[DFT (r2SCAN)] Zr₅RuSb₃ [P6₃/mcm, no. 193], Si atom occupying a Sb lattice site, substitution level 1/12: a = 8.638 Å, c-axis lattice parameter = 5.866 Å, average distance from the impurity site to the 13 nearest atoms = 3.138 Å, change in cell volume per atom = -1.049 %
[AM05] Cu₄Zn₅ [I4/mmm, no. 139]: E_f = -0.10 eV/atom
[optB88-vdW] Au₄Ag₃Al [P4/mmm, no. 123]: calculated Eg = 0.00 eV
[PET-MAD-S 1.6 (machine-learned potential)] La₂AgSi [P2₁/m, no. 11]: mean atomic volume = 27.5 Å³ per atom
[r²SCAN+D3(BJ)] AsSe₂ [C2/m, no. 12], nanosheet, 1-layer: electron band mass = 0.36 m₀
[hybrid DFT (HSE06)] RbNiInCl₆ [P312, no. 149], (112̄0) slab, 9.5-Å-thick slab: net magnetization = 0.22 μ_B/atom
[SevenNet-l3i5 (machine-learned potential)] Nb₄AlGeC₂ [P6̄m2, no. 187], (112̄0) slab, 4.7-Å-thick slab: surface formation energy = 2.24 J m-2
[DFT-PBEsol] CaTiSb₂ [R3m, no. 160]: mean atomic volume = 25.6 Å³ per atom